DFT results

monoclinic Sn5Ge9Si2 [Cm, #8], neutral Sn monovacancy (site 5 of 5), 48-atom cell, chemical potentials of the pure elements | GGA-PBEsol (remark: doubtful: it relaxed to a cell whose proportions differ from the given one's by over 8%) | energy of formation: 1.88 eV
cubic Mg-La-Cu-Zn compound MgLaCuZn [F-43m, #216], neutral Mg monovacancy, 32-atom cell, chemical potentials of the pure elements | rMS-RPBEl (remark: doubtful: it includes the strain energy of another functional's geometry) | energy of formation: 1.82 eV